At the rev-vdW-DF2 level, an ordered monolayer of the amine C18H39N (R-NH2 → RNH2*, R = octadecyl) on clean GaN(10-10) surface (Γ = 2.43 molecules nm⁻², 2/cell) (remark: this kind of calculation missed its lab check; such tilts were far too large; protons moved, so the layer isn't quite the equation's product) shows an average cant angle of the tails, measured from the surface normal of 64.5 °.
According to rev-vdW-DF2, an ordered monolayer of the thiol C18H38S (R-SH → RS* + H*, R = octadecyl, H* on a surface anion) on bare hexagonal La2O3(0001) (2.99 molecules per nm², 2 per cell) (remark: this kind of calculation missed its lab check; such tilts were far too large; includes a rearrangement of the surface) has an average cant angle of the tails, measured from the surface normal of 59 °.